formula; symmetry; functional; Sc quadrupolar coupling magnitude [MHz]; highest NQR transition frequency for Sc [MHz]
CaScPt; #129; DFT-r2SCAN; 5.85; 1.25